First-principles data

L12 PtNi3 (Pm-3m) by r²SCAN => spin polarization ratio near the Fermi energy -76.81 %, largest on-site spin moment 0.827 Bohr magnetons
cubic iron(II) oxide (FeO) (F4̄3m), in the unit cell of FeN by GGA-PBE (remark: doubtful) => spin polarization ratio near the Fermi energy -45.51 %